{"compound": "clean (100)-oriented TiN surface", "system": "surface Ti atom (bonded to 5 N, and to Cl of the adsorbate; level with the adsorbate-free surface's top heavy atom; one of 2 alike) beside the adsorbed product of the step MoO2Cl2 → MoO2Cl* + Cl*, θ = 0.86 nm⁻²", "method": "PBEsol ΔSCF on r2SCAN+rVV10 geometries", "remark": "its lab check passed, but had no case like this; its calibration, in a metal, may not carry over; the product may have lower forms", "titanium 2p3/2 electron binding energy below the Fermi level after calibration against a single experimental peak [eV]": 455.00}
{"compound": "clean C54 TiSi2(001) surface", "system": "surface Ti atom (bonded to H and 7 Si, and to Si of the adsorbate; 0.1 Å above the adsorbate-free surface's top heavy atom) beside intact adsorbed SiH4, θ = 0.64 nm⁻²", "method": "RPBE ΔSCF on r2SCAN+rVV10 geometries", "remark": "its lab check passed, but had no case like this; the thin slab distorts; the surface is metastable, as it has a lower form; its calibration, in a metal, may not carry over", "titanium 2p3/2 electron binding energy below the Fermi level after calibration against a single experimental peak [eV]": 453.89}
{"compound": "amorphous HfO2 between TiN(001) electrodes", "system": "Ti atom (bonded to 5 N at 2.03 to 2.14 Å; 2.1 Å from the defect's centre; in the electrode's outer plane) at an O vacancy (2.0 Å into the amorphous HfO2 from the electrode's outer plane) in a stack", "method": "PBEsol ΔSCF on r2SCAN geometries", "remark": "atoms' shifts narrowly missed their lab check; one small model of the interface; the stack has a lower, rebuilt form", "Ti 2p3/2 CEBE (zero at E_F, scale calibrated to one measured line) [eV]": 455.21, "shift in the titanium 2p binding energy from its average in the interior of the electrode in the structure without the defect [eV]": -0.40, "initial-state Ti 2p CLS vs. the mean electrode-interior line without the defect [eV]": -0.51, "core-hole relaxation part of the Ti 2p chemical shift with respect to the average line inside the electrode in the pristine structure [eV]": 0.11}
{"compound": "(001)-oriented anatase TiO2 after surface hydroxylation (4.7 × 10¹⁴ terminal OH groups/cm²)", "system": "surface Ti atom (bonded to 5 O, and to N of the adsorbate; 1.5 Å below the adsorbate-free surface's top heavy atom) beside the adsorbed product of the step O-H* + O-Ti(NMe2)3* → (O)2Ti(NMe2)2* + HNMe2 (earlier: Ti(NMe2)4 binds at O-H and loses NMe2 as HNMe2), θ = 0.78 nm⁻²", "method": "PBEsol ΔSCF on r2SCAN+rVV10 geometries", "remark": "its lab check passed, but had no case like this; the real surface's full reconstruction is left out; its calibration, in a metal, may not carry over; the product may have lower forms; less sure, as electrons probably drifted into a level that the hole pulls down; less sure for a transition metal in a compound", "binding energy E_b of the titanium 2p3/2 level with respect to the vacuum level of the surface without adsorbates (calibrated to one measured line) [eV]": 462.67}